Q: What does WC give for a neutral aluminum antisite on the arsenic site (Al_As) in Al4PAs2Sb (#38) (32 atoms per supercell, pure elements as reference) (remark: doubtful: it includes the strain energy of another functional's geometry)?
A: The defect formation enthalpy ΔHf is 2.94 eV.

Q: What does PBEsol give for CsRbPdSe2 (#12)?
A: The longitudinal wave velocity of the polycrystalline aggregate is 2.914 km s⁻¹, the vt (polycrystal) is 1.514 km s⁻¹ and the Debye characteristic temperature from elastic data is 162.3 K.

Q: What does r2SCAN give for Pb5STe4 (#12)?
A: The unit-cell edge length a is 7.865 Å, the lattice constant b is 4.541 Å and the lattice parameter c is 18.70 Å.

Task: estimate the PBEsol result for a neutral oxygen monovacancy (V_O) (next to 4 In) in In4SnO8 (#12) (26 atoms per supercell, pure elements as reference).
Answer: defect formation enthalpy ΔHf 3.61 eV